Simulation summary

| Formula | Symmetry | System | Functional | Remark | Result |
|---|---|---|---|---|---|
| interstitial C at the coincidence interface of Al-terminated θ-CuAl2(001) with TiN(001) | - | Γ = 1/0.72 atoms/nm², 1:4 interface supercell, twisted by 0°, TiN lattice strained 0.3% and 0.3% | r2SCAN meta-GGA | this method missed its lab check; an idealized interface, with no sites tried inside the TiN | effect of solute on work of separation, per solute atom, Rice-Wang (positive = cohesion-enhancing, negative = embrittling), CuAl₂-side fracture surface carrying the solute -0.16 eV; change in ideal work of separation per unit area on solute segregation, solute remaining on the CuAl₂ surface -0.04 J/m2 |
| yttrium and tungsten co-doped Hf₀.₅Zr₀.₅O₂, monoclinic P21/c polymorph, 12.5% and 6.25% of cation sites respectively | - | cell and ions relaxed to zero stress, single Hf₁₃Zr₁₃Y₄W₂O₆₄ SQS cell | HSE06 hybrid DFT | not checked against measurements | shortest lattice parameter of the pseudocubic cell 5.168 Å; intermediate pseudocubic lattice parameter 5.200 Å; longest pseudocubic axis 5.344 Å |
| NbB2 | P6/mmm | Co migration by the vacancy mechanism, on Nb's site, paired with a vacancy of Nb | PBEsol on r2SCAN geometries | not checked against measurements; an upper bound; a lower path may be missing; activation energies built on it missed their lab check | in-plane migration barrier, (001) plane 4.97 eV; upper bound on the 3D migration barrier 6.91 eV; energy of the highest solute–vacancy exchange transition state above the lowest-energy solute–vacancy pair 1.41 eV |
| amorphous oxide of In and Zn in the atomic ratio 5:1 | - | random atom, no defects | r2SCAN ΔSCF | not checked against measurements; a learned potential made the glass | site-averaged In 3d CLS (4 sites, site BE minus mean In BE in the defect-free film) 0.10 eV; In 3d binding energy minus its mean over In atoms in the defect-free film, lowest of 4 sites -0.01 eV; In 3d binding energy minus its mean over In atoms in the defect-free film, highest of 4 sites 0.32 eV; 1σ spread of the In 3d core-level binding-energy shift over 4 sites 0.15 eV; site-averaged O 1s CLS (16 sites, site BE minus mean O BE in the defect-free film) 0.04 eV; O 1s binding energy minus its mean over O atoms in the defect-free film, lowest of 16 sites -0.64 eV |
| moly disilicide (MoSi₂) | I4/mmm | random substitution of silicon by boron, 12.2 defects per 100 lattice sites, i.e. 18% of the Si sublattice | LDA on PBEsol geometries | - | Fermi-level DOS per atom 0.33 states/(eV atom) |
| the gas-phase dissociation Mo(C4H6)(CO)4 → Mo(C4H6)(CO)3 + CO | - | ligand: butadiene | PBE0-D3(BJ)//ωB97X-D3(BJ) | not checked against measurements | energy required to break the bond at T = 0 K 1.43 eV |
| fluorinated anatase TiO2(001), with 4.7 terminal F per nm² | - | etch step *TiF + *O + HF(g) + H2O(g) → *TiF-F + *O-H + H2O(g) (HF splitting its H-F bond over TiF and O, with H2O as the proton's relay), 1.28 nm² supercell | transition-state theory on ωB97M-V//r2SCAN+rVV10 | not checked against measurements; a barrierless path may exist; a higher saddle may lie on the way; the products lie above the transition state; the saddle covers only a later part of the step | log10 of the rate constant of crossing the barrier in s⁻¹ from the start of the path, 25 °C 11.5; log10 of the rate constant of crossing the barrier in s⁻¹ from the start of the path, 250 °C 11.8; log10 of the rate constant of crossing the barrier in s⁻¹ from the start of the path, 600 °C 12.0 |
| a Si dangling bond (backed by one Ge, one O and one Si) near the interface of HfO2/SiO2 on Si0.75Ge0.25(001) strained to Si | - | 0.6 Å into the Si0.75Ge0.25 from interface 1, the upper (001) face of Si0.75Ge0.25 against SiO2, total charge 0, reaction: Si-H + NH3 → Si-NH2 + H2 | HISS + transition-state theory with a kT/h prefactor | one path at one site in one model; an end point may not be fully relaxed; more than one step, with one saddle converged; the path dips below its end; the products have a lower arrangement; not checked against measurements | log10 k_−1 (k_−1 in s⁻¹, reverse step, ZPE-corrected) at 125 °C -2.2; log10 k_−1 (k_−1 in s⁻¹, reverse step, ZPE-corrected) at 400 °C 4.2 |
| zinc-blende SiGe | F-43m | B on Ge's site next to P on Si's site, an ordered alloy, charge 0, atom: P with 1 B at 2.07 Å and 3 Ge at 2.43 to 2.44 Å, part of the defect | HSE06 ΔSCF on r2SCAN geometries | such values missed their lab check, which had only other elements; one k-point can split like atoms by about 0.3 eV | P 2p XPS chemical shift vs. P on the Ge site (q = +1) -0.46 eV |
| SiMe3Cl adsorbed on bare bixbyite In2O3(111) | - | molecularly adsorbed at 0.56 per nm² | r2SCAN+rVV10 | at best metastable, as a reacted form is lower in r2SCAN+rVV10 | distortion energy of the surface on adsorption 0.05 eV; E(adsorbate in adsorbed geometry) − E(relaxed free adsorbate) 0.09 eV; interaction energy between the distorted adsorbate and distorted surface -1.14 eV; nonlocal correlation contribution to the adsorption energy (dispersion) -0.37 eV |
| CH2C(CH2)O adsorbed on Ru(10-15) | - | - | rev-vdW-DF2 | this method missed its lab check | formation energy (gas-phase references: CH₄, H₂O, H₂) 1.56 eV |
| hydroxylated α-Al₂O₃(0001) surface (15.3 bridging OH nm⁻²) | - | reaction O-H* + Si2H6 → O-SiH3* + SiH4 (first ligand exchange), 1.37 nm² supercell | HSE06-D3(BJ)//r2SCAN+rVV10 | not checked against measurements | adsorption energy before reaction (negative if bound) -0.50 eV; energy of reaction between isolated reactants and isolated products 0.65 eV; overall reaction energy at the best site found, separated reactants to separated products -1.11 eV; reaction energy excluding product desorption (separated reactants to adsorbed products) 0.24 eV; product desorption energy 0.41 eV |
| gas-phase dissociative electron attachment e⁻ + BMe(PH3) → B(PH3) + CH3⁻ | - | - | ωB97M-V//ωB97X-D3(BJ) | not checked against measurements; a ground state's spin is unsure | reaction threshold energy from thermochemistry at 0 K 3.62 eV |
| alpha-quartz SiO2 | P3221 | C on Si's site next to interstitial K, charge +1, C1 symmetry, local vibrational mode: the 2nd highest of 4, in a phonon gap | RPBE at r2SCAN's lattice | its lab check passed, but had no case like this; may depend on the cell's size and k-points | vibrational frequency in the harmonic approximation 928 cm^-1 |
| ZnInGaO4 | R3m | Ge on Zn's site, ordered model, charge +2, no free-carrier scattering, 1e20 defects/cm³ | HSE06 (partly with r2SCAN force constants) + T-matrix and Boltzmann transport | the same calculation in r2SCAN missed its lab check on dopants that give free carriers; the defect's scattering is probably a little low; the real, disordered material conducts heat much less well | average phonon-defect scattering rate at 0.5 THz 0.037 ns⁻¹; average phonon-defect scattering rate at 1 THz 0.70 ns⁻¹; average phonon-defect scattering rate at 1.5 THz 5.0 ns⁻¹; average phonon-defect scattering rate at 2 THz 36 ns⁻¹; average phonon-defect scattering rate at 3 THz 51 ns⁻¹; average phonon-defect scattering rate at 4 THz 62 ns⁻¹ |
| gaseous CrMe2 | - | name: dimethylchromium | ωB97M-V//ωB97X-D3(BJ) | not checked against measurements; spin-contaminated | VIE 7.86 eV; EA (vertical) 0.31 eV |